Q: What does r2SCANh give for Cd substituting for Al in ZnAlAsS in R3m (1 in 16) (remark: doubtful: the k-mesh, or the interpolation on it, may be too coarse)?
A: The calculated widest gap near the Fermi level is 1.644 eV, the net spin moment of the cell is 1 μB and the largest spin moment on one atom is 0.087 μB.

Task: estimate the HSE06 hybrid DFT result for the CaPdNiAl5(100) surface in Imm2, No. 44 (9.8 Å film).
Answer: calculated band gap 0.00 eV